formula, case, functional, remark, result
"(2×1) Si(100) with F on every dimer atom, one each", "etch step (*Si)2(*SiF)Si• + CF4(g) → (*Si)2(*SiF)SiF + CF3(g) (the dangling bond taking F from CF4), 1.18 nm² cell", HSE06-D3(BJ)//r²SCAN+rVV10 with a ωB97M-V cluster correction, not checked against measurements, "adsorption energy before reaction (negative if bound) -0.16 eV; reaction energy (from the separated reactants to the separated products) -0.10 eV; reaction energy (from the separated reactants to the adsorbed products, before desorption) -0.28 eV; desorption energy of the gaseous product 0.18 eV"
α-cristobalite SiO2(101) with 4.9 single silanols per nm², "etch step (*NH)(*O)2SiF + H2O(g) → (*O)2SiF(OH) + *NH2 (H2O breaking the Si-N back bond; NH in place of one of the site's O neighbours), 1.63 nm² cell", HSE06-D3(BJ)//r²SCAN+rVV10, not checked against measurements, "adsorption energy before reaction (negative if bound) -0.60 eV; reaction energy (from the separated reactants to the product, at the best site found) 0.00 eV"